DFT results

According to r2SCAN, a neutral La-site vacancy (site 2 of 3) in trigonal La3Y2LuO9 (#156) (30-site supercell, all Δμ = 0 relative to the elemental phases) has an E_f of 12.21 eV.
At the HSE06 level, a neutral Si-on-Au antisite in SrAuSi (P63/mmc) (24-atom cell, from the pure elements) (remark: doubtful: it includes the strain energy of another functional's geometry) shows an E_f of -0.31 eV.
According to PBEsol, neutral Na on the Y site (site 2 of 2) in monoclinic NaYO2 (#15) (32-site supercell, all Δμ = 0 relative to the elemental phases) has an E_f of 8.86 eV.
According to PET-OMAD-S (machine-learned potential), neutral Pt on the Ru site (site 2 of 4) in rhombohedral Ti2Ru4PtAl3 (#160) (30-site supercell, all Δμ = 0 relative to the elemental phases) has an E_f of -0.78 eV.
At the r2SCAN level, a neutral Br-site vacancy in tetragonal BaBr2F8 (#82) (44-site supercell, all Δμ = 0 relative to the elemental phases) shows an E_f of 4.99 eV.
At the PBEsol level, a neutral Nb vacancy in Nb2NiSi2 (Immm) (35-atom cell, from the pure elements) shows an E_f of 3.80 eV.
According to HSE06+D3(BJ), a neutral Sn vacancy (site 1 of 4) in Sn4S3SeTe4 (P3m1) (36-atom cell, from the pure elements) (remark: doubtful: it includes the strain energy of another functional's geometry) has an E_f of 1.54 eV.
At the r²SCAN+rVV10 level, a neutral O-site vacancy in anti-K2NiF4-type K4OBr2 (35-site supercell, all Δμ = 0 relative to the elemental phases) shows an E_f of 5.05 eV.
According to r²SCAN+SOC, a neutral S vacancy in Y8GeAs4S3 (R-3m) (32-atom cell, from the pure elements) (remark: doubtful: it includes the strain energy of another functional's geometry) has an E_f of 5.17 eV.
At the r2SCAN level, neutral Zn on the vanadium site in tetragonal VCuZn6 (#123) (32-site supercell, all Δμ = 0 relative to the elemental phases) (remark: doubtful) shows an E_f of 0.17 eV.
According to PBEsol, a neutral Ba vacancy (8-fold site) in Ba3GaO5 (I4/mcm) (36-atom cell, from the pure elements) has an E_f of 8.53 eV.
At the HSE06 level, a neutral Ti vacancy in Ti2Ru3IrAl2 (P4/mmm) (32-atom cell, from the pure elements) (remark: doubtful: it includes the strain energy of another functional's geometry) shows an E_f of 6.23 eV.
At the PET-MAD-S 1.6 (machine-learned potential) level, a neutral vanadium-site vacancy in cubic ordered Hf0.5Zr0.5V2 (#216) (24-site supercell, all Δμ = 0 relative to the elemental phases) shows an E_f of 2.15 eV.
According to LDA, neutral Pd on the Te site in tetragonal PdCr2Te4 (#141) (28-site supercell, all Δμ = 0 relative to the elemental phases) (remark: doubtful: it includes the strain energy of another functional's geometry) has an E_f of 2.96 eV.
At the PBEsol level, a neutral Au-on-As antisite in Sr2Au2PAs (P-6m2) (24-atom cell, from the pure elements) shows an E_f of 1.27 eV.
According to r²SCAN+SOC, neutral Cd on the Pb site (site 1 of 3) in triclinic Pb3CdSSe3 (#1) (32-site supercell, all Δμ = 0 relative to the elemental phases) (remark: doubtful: it includes the strain energy of another functional's geometry) has an E_f of -0.10 eV.